Compound  Space group  Case  Method  Remark  Result  measured
(110)-oriented Fe2PtPd surface  Pmmm, orthorhombic  thickness t = 6.5 Å  PET-OMat-S (machine-learned potential)  -  surface energy 1.7 J/m2  -
Zn2CdS3  Cmc21  (100) surface, 11.9 Å film  HSE06@PBE  -  ionization energy 7.0 eV  -
Pd  Fm-3m, cubic  -  PBE+rVV10L  doubtful: the average over energy may be far from the value at the Fermi level itself, and can even change the other way  density of states within about 0.2 eV of the Fermi level 2.134 states/eV per atom  -
(001)-oriented rock-salt LiBr surface  Fm-3m, cubic  thickness t = 16.2 Å  HSE06@PBE  -  computed smallest direct gap 6.098 eV  bulk LiBr (NaCl structure, Fm-3m): band gap 7.6 eV
YScIn2N4  Pmmm, orthorhombic  N_i^{0}, periodic cell with 32 atoms  WC  -  net spin moment of the cell 1 μB; largest spin moment on one atom 0.286 μB  -
MgZnCl4  C2/m  sheet, 1 layer  HSE06@PBE  -  ionization energy 9.0 eV  -
Na6ZnSn2  C2/m, monoclinic  Sb_Sn, 25% Sb doping  vdW-DF-C09  -  density of states within about 0.4 eV of the Fermi level 0.230 states/eV per atom  -
Al3GaN4  Pm-3m, cubic  Ga_Al^{0}, 32 atoms per supercell, pure elements as reference  DFT (PBE)  doubtful: it includes the strain energy of another functional's geometry  formation energy 2.6 eV  -
MgZn5O6  P3m1, trigonal  V_Zn^{0} (site 5 of 5), periodic cell with 36 atoms  r2SCAN meta-GGA  doubtful: the moment doesn't fit the electron count, so bands are partly filled on this k-mesh  net spin moment of the cell 1.749 μB; largest spin moment on one atom 0.350 μB  -
corundum-type Ti2O3  R-3c  -  DFT (PBE)  doubtful: it includes the strain energy of another functional's geometry  formation energy -2.9 eV/atom  formation enthalpy -1536 kJ/mol (298 K)
WTiC2  R-3m  (11-20) surface, 9.1 Å film  DFT (PBE)  -  density of states within about 0.2 eV of the Fermi level 0.362 states/eV per atom  -
HfSeTe  -  Te_Se^{0} in a sheet, in-plane strain ε_xx = ε_yy = +4.8%, 36 atoms per cell, elemental reference states  WC  doubtful: it includes the strain energy of another functional's geometry  formation energy 0.7 eV  -